Computed values

Task: estimate the r²SCAN result for orthorhombic Sn$_3$GeO$_8$ (space group Pmmm) ((010)-plane biaxial strain: -0.5%).
Answer: maximum distance from O to its first-shell neighbors 2.107 angstrom and ε$_{zz}$ (z normal to the (010) plane) 0.209 %

Task: estimate the PBEsol+DMFT result for Nb2Ag (space group I4/mmm).
Answer: largest persistent d-electron local moment in the paramagnet 0.104 μ_B, largest instantaneous d-electron local moment 1.749 μ_B and effective mass enhancement 1.112

Task: estimate the r²SCAN result for monoclinic NbWMo (space group C2/m) (at a pressure of 4 GPa).
Answer: mean atomic volume 16.2 A^3/atom

Task: estimate the PET-OMat-S (machine-learned potential) result for rhombohedral Mg$_2$HgZnS$_4$ (space group R3m) (R3m-type order, 20% pairs of dissimilar atoms).
Answer: mean atomic volume 23.3 A^3/atom